compound, space group, case, functional, cell length a [Å], b [Å], c-axis length [Å], mean dopant-site bond length (CN = 3) [Å], change in cell volume per atom [%]
monoclinic ordered W₀.₇₅Mo₀.₂₅S₀.₅Se₁.₅, "Pm, no. 6", "substitutional bismuth impurity at the selenium site (Bi_Se) (site 5 of 6), 1-in-12 replacement", PBE+D3(BJ), 5.621, 3.249, 12.90, 2.878, 1.996